Calculated properties

[r2SCAN meta-GGA] wurtzite Al0.75Sc0.25N doped with 8.33% La on the cation sites, (0001) film, εxx = εyy = +1%, single SQS cell (Al32Sc12La4N48) (remark: the same calculation in r2SCAN+rVV10 missed its lab check): kt2 (electromechanical coupling) = 16.5 %
[DFT-LDA] NbOI2-structured monolayer NbOBr2, at +4% strain along the halogen-bridged axis with the other axis held, relaxed from a polar start (remark: the same calculation in r2SCAN+rVV10 missed its lab check; it has no polar well): polar displacement of the metals along the metal-oxygen chain axis = 0.001 Å
[r2SCAN meta-GGA] SiC (space group F-43m, #216), [110] tensile deformation with full transverse and shear relaxation: true tensile stress σ at ε = 1% = 4.78 GPa, true tensile stress σ at ε = 2.5% = 11.5 GPa, true tensile stress σ at ε = 5% = 21.4 GPa, true tensile stress σ at ε = 7.5% = 29.9 GPa, true tensile stress σ at ε = 10% = 36.9 GPa, true tensile stress σ at ε = 12.5% = 42.8 GPa
[rev-vdW-DF2//r²SCAN+rVV10] OH-terminated amorphous SiO2 (4.1 OH nm⁻²), reaction [C2H3O2]* + Ru(acac)2(CO)2 → [C2H3O2]Ru(acac)2(CO)* + CO (Ru(acac)2(CO)2 = bis(acetylacetonato)dicarbonylruthenium) at a full inhibitor layer of acetic acid (bound by AcOH + OH* → C2H3O2* + H2O; 3.4 per nm²), A = 1.45 nm² per cell (remark: not checked against measurements; one patch of a glass that a learned potential made; the slab has a lower form): reaction energy from the separated reactants to the adsorbed products = 0.61 eV
[scalar-relativistic r²SCAN] neutral Os atom interacting with a neutral Pt atom in vacuum, lowest-energy state found, ratio of the interatomic potential to the unscreened nuclear repulsion (remark: not checked against measurements; lacks spin-orbit coupling, which matters here): Coulomb screening factor for atoms 1.1 Å apart = 0.00243, Coulomb screening factor for atoms 1.2 Å apart = 0.00161, Coulomb screening factor for atoms 1.3 Å apart = 0.00105, Coulomb screening factor for atoms 1.4 Å apart = 0.000672, Coulomb screening factor for atoms 1.5 Å apart = 0.000415, Coulomb screening factor for atoms 1.6 Å apart = 0.000242
[rev-vdW-DF2 on r²SCAN+rVV10 geometries] Hf adatom on suspended single-layer 1H-MoS2 with a single Nb_Mo substitution (remark: the same calculation in r2SCAN+rVV10 missed its lab check; a lower state that displaces an atom of the sheet isn't counted): depth of the deepest binding site below the free-atom energy (positive if bound) = 4.23 eV, energy of the lowest-energy site referenced to the adatom on the pristine sheet = -1.61 eV
[r2SCAN meta-GGA] a-InGaZnO4 model prepared by cooling at 270 K/ps, O atom (bonded to 2 In and 2 Ga; to 1 In and 2 Ga without the defect; 2.88 Å from the defect) at an O vacancy (charge 0; the missing O was bonded to 2 In and 1 Ga; nearest metals In at 1.0 Å, In at 2.2 Å, Ga at 2.9 Å, Ga at 3.4 Å and Zn at 3.7 Å) (remark: not checked against measurements; a learned potential made the glass; the structure isn't a minimum in HSE06; with the core hole its sign may differ): O 1s XPS binding energy shift (initial-state approximation) referenced to the mean of all O sites in the defect-free film = 0.23 eV, initial-state O 1s core-level shift (CLS) from the same atom's binding energy in the pristine structure = 0.14 eV
[PBEsol ΔSCF on r²SCAN+rVV10 geometries] monoclinic HfO2(-111) hydroxylated to 2.3 bridged and 2.3 terminal OH groups/nm², Si atom (in Cl5Si2; bonded to 2 Cl and Si, and to O of the surface) of reacted Si2Cl6 (split into Cl5Si2 (on Hf and O) and Cl (on Hf)), at a coverage of 0.76/nm² (remark: not checked against measurements; other products may be lower): Si 2p3/2 binding energy shift relative to Si bonded to 3 Cl and Si in gas-phase Si2Cl6 = -2.04 eV
[r2SCAN meta-GGA] rutile SnO2, tungsten-on-tin substitution (W_Sn), minimum-energy configuration at every charge state (remark: not checked against measurements): lowest principal elastic dipole moment at charge +2 and EF = Ev (positive sign: defect expands the lattice) = -10.3 eV, elastic dipole tensor, middle principal component, q = +2, EF at VBM, positive if the defect expands the lattice = -5.7 eV, maximum eigenvalue of the elastic dipole tensor Pij for q = +2 and EF = E_VBM (positive = expansive) = 0.3 eV
[r²SCAN + Boltzmann transport] Al-terminated L12 Al3Sc(100) with 15.7 O atoms per nm², deposited at random and annealed, averaged over 2 independent structures, in-plane cell area 134 Å² (remark: this method missed its lab check on pure metals): complement of the specularity parameter, 1 - p (0 for specular scattering) = 0.594, resistivity size-effect coefficient per surface, Δρ × t, thick-film limit = 15.93 μΩ cm nm
[r2SCAN meta-GGA] zinc blende Si0.5Ge0.5 (space group F-43m, #216), hydrogen-fluorine pair (H_i–F_i), an ordered alloy, charge 0, C3v symmetry, local vibrational mode: the highest of 5, mainly a stretch of Ge-H: kinetic energy distribution (KED) fraction for the H atom in the defect = 0.99, angle of the mode eigenvector to a ⟨111⟩ axis at the defect's hydrogen atom = 0 deg
[DFT (PBEsol)] MnP-type NiSi (space group Pnma), F migration by the interstitial mechanism, path: the lowest for long-range travel along one line (remark: a rival form or path lies close; not checked against measurements): diffusion barrier at -1.5% volume change under isotropic (hydrostatic) strain = 0.415 eV, diffusion barrier at +1.5% volume change under isotropic (hydrostatic) strain = 0.501 eV, hopping barrier for (001) biaxial strain of -2% = 0.422 eV, hopping barrier for (001) biaxial strain of +2% = 0.504 eV, activation energy for migration with uniaxial stress along [100] giving -1% strain = 0.437 eV, activation energy for migration with uniaxial stress along [100] giving +1% strain = 0.482 eV